CuAg2AsS4 (#42) was studied in MACE-MPA-0 (machine-learned potential), where its mean atomic volume equals 22 Å³/atom. Within PET-OMat-S (machine-learned potential), PdPtB (P2/m) is found to have a mean atomic volume of 13 Å³/atom.